DFT results

Ca2SnO4 [P21/m], at 4 GPa
functional: r²SCAN
lattice parameter along the a axis: 5.879 Å
b: 5.828 Å
lattice parameter c: 6.389 Å
density ρ: 4.194 g cm⁻³
mean nearest-neighbour distance: 2.030 Å
average distance from the Ca site to its 6 nearest neighbors: 2.397 Å

RuNi2Cu [P-6m2]
functional: MN12-L
density of states within about 0.2 eV of the Fermi energy: 0.876 states/eV per atom
mean Fermi velocity ⟨vF⟩: 3.862 10⁵ m/s

Ge₂SrZn₂ [C2/m, no. 12]
functional: r²SCAN
formation energy: -0.4 eV/atom

AgAlZr [P6̄m2, no. 187], uniaxially strained by -1.5% along [0001]
functional: HSE
density of states within about 0.2 eV of the Fermi energy: 0.472 states/eV per atom
mean Fermi velocity ⟨vF⟩: 4.683 10⁵ m/s
ΔE vs. the undeformed cell: 1.131 meV per atom
uniaxial stress (tension positive): -1.468 GPa

AlVW [P3m1, no. 156]
functional: r²SCAN
phonon-induced electrical resistivity parallel to the basal plane at 300 K: 12.37 μΩ-cm
phonon-limited electrical resistivity ρc at 300 K: 18.49 μΩ-cm
EPC constant λ: 0.188
electron mean free path (EMFP) at 300 K: 14.03 nm

GaPtSr [P6̄m2, no. 187]
functional: GGA-PBEsol
density of states within about 0.2 eV of the Fermi energy: 0.581 states/eV per atom
mean Fermi velocity ⟨vF⟩: 5.578 10⁵ m/s
G_Hill: 17.80 GPa
Young's modulus (Voigt–Reuss–Hill average): 49.00 GPa
elastic constant C11: 125.0 GPa
elastic constant C12: 101.4 GPa

GaGe₂ScSe₅ [P3m1, no. 156]
functional: rev-vdW-DF2
volume: 23 Å^3/atom

AlMnS₂ScSe₂ [P1, no. 1]
functional: BEEF-vdW
volume: 26 Å^3/atom

IrPtW₂ [P4/mmm, no. 123]
functional: WC
remark: doubtful: it includes the strain energy of another functional's geometry
structural energy difference relative to the Pmm2 form: 45.64 meV per atom

ordered MgScMo₀.₅W₀.₅O₄ [C2/m, no. 12], at a pressure of 15 GPa
functional: r2SCAN+D3(BJ)-ATM
remark: not the ground state
largest atomic spin magnetic moment: 1.390 μ_B

Al₄As₃In₃P₄ [R3m, no. 160], at a pressure of 4 GPa
functional: PET-OMat-S (machine-learned potential)
volume: 23 Å^3/atom

AuCd₄Zr [P6/mmm, no. 191]
functional: vdW-DF-C09
formation energy: -0.1 eV/atom

In₂Ti₃ [R3̄m, no. 166]
functional: LDA
net spin moment: 0.2 μB per atom

AsBa₂O₆Ta [Fm3̄m, no. 225]
functional: HSE
volume: 14 Å^3/atom

K2FeGeTe4 [I-42m], +0.5% uniaxial strain along [001]
functional: HSE
calculated bandgap energy: 1.0 eV

Ni2Cu2Ge [P-3m1]
functional: HSE
calculated bandgap energy: 0.0 eV